crystal; space group; system; functional; remark; result
Pt5Cu4; I4/mmm; (110) surface, 11.4 Å film; WC; -; work function 5.5 eV
Al2Ge2O7; P2_1/c, No. 14; -; PBEsol; doubtful; reciprocal of the direction-averaged inverse hole effective mass 1.801 m_e
Sc2PdCu2; I4/mmm, No. 139; (101) slab, 9.6-Å-thick slab; LDA; doubtful: it includes the strain energy of another functional's geometry; surface formation energy 2.0 J m⁻²
Zr6CrN7; R-3m, No. 166; neutral Zr vacancy (site 2 of 3), 42-atom simulation cell; r2SCAN; doubtful; net μ_spin per cell 7.055 μB
La4MnOSe6; P6_3mc, No. 186; S substituting for Se (5-fold site), site fraction 1/12; MS-PBEl; doubtful: it includes the strain energy of another functional's geometry; substitution energy -0.2 eV
Sc3Ge2; R-3, No. 148; neutral native Sc interstitial, supercell of 30 atoms, under scandium-rich conditions; PBEsol; -; formation energy E_f 0.5 eV
Au4Ag3Bi; Pmma; neutral Au-on-Ag antisite (site 3 of 3), 32-atom cell, from the pure elements; HSE06; doubtful: it includes the strain energy of another functional's geometry; formation energy E_f 0.1 eV
Mg3Y3RhAgCu; P3, No. 143; neutral Mg vacancy, 27-atom simulation cell; PBEsol; -; electronic DOS in a window of about ±0.4 eV centered on the Fermi energy 0.752 states/eV per atom